Ta7V (Pmmm), +1.6% biaxial strain in the (100) plane, other dimensions held by DFT-r2SCAN -> mean distance to the closest neighbouring atom 2.820 Å, min. V–1NN distance 2.761 Å, maximum distance from V to its first-shell neighbors 2.870 Å
U2BiN2 (I4/mmm, no. 139), +2.4% biaxial strain in the (001) plane, other dimensions held by DFT-PBEsol -> mean distance to the closest neighbouring atom 2.489 Å, min. N–1NN distance 2.254 Å, maximum distance from N to its first-shell neighbors 2.254 Å
Cu2Tl2SiGeSe8 (C2, no. 5), on the lattice of Cu2In2SiGeSe8 by DFT-r2SCAN -> mean distance to the closest neighbouring atom 2.388 Å, mean Tl-site bond distance (CN = 4) 2.685 Å
La4Au3Li (Pmm2, no. 25), on the lattice of La4Au3Zn by DFT-PBEsol -> mean distance to the closest neighbouring atom 3.017 Å, mean Li-site bond distance (CN = 9) 3.114 Å
Li2NbVS4 (P-6m2, no. 187), on the lattice of Li2NbVSe4 by DFT-PBEsol -> mean distance to the closest neighbouring atom 2.536 Å, mean S-site bond distance (CN = 6) 2.596 Å
XeC2O4F2 (C2/m, no. 12), -4.5% biaxial strain in the (100) plane, other dimensions held by rVV10 -> mean distance to the closest neighbouring atom 1.465 Å, min. Xe–1NN distance 2.052 Å, maximum distance from Xe to its first-shell neighbors 2.052 Å
LuAP (R3m, no. 160), on the lattice of BiAlO3 by DFT-HSE06 -> mean distance to the closest neighbouring atom 1.944 Å, mean Lu-site bond distance (CN = 3) 2.255 Å
ZrAgZn (P-62m), +2.4% shear strain between [0001] and [1-100] by DFT-r2SCAN -> mean distance to the closest neighbouring atom 2.690 Å, min. Ag–1NN distance 2.611 Å, maximum distance from Ag to its first-shell neighbors 2.950 Å